Computed values

formula  space group  theory  remark  enthalpy of formation [eV per atom]
MoNbW<sub>2</sub>C<sub>2</sub>  Pm  OFR2  doubtful: it includes the strain energy of another functional's geometry  -0.22
Cd<sub>3</sub>Y<sub>6</sub>Al<sub>2</sub>In  Immm  r2SCAN meta-GGA  -  -0.48